HSE06 predicts that RbFeS$_2$ (C2/c, no. 15) has a theoretical least direct gap of 2.68 eV.